Calculated properties

According to DFT-r2SCAN, interstitial C in GaAl3P4 in P-43m (an ordered alloy) has a Q_Bader(C), q = +2 of -2.06 e, a Q_Bader(C), q = +1 of -2.11 e, a Q_Bader(C), q = 0 of -2.15 e, a Q_Bader(C), q = -1 of -2.60 e and a Q_Bader(C), q = -2 of -2.59 e.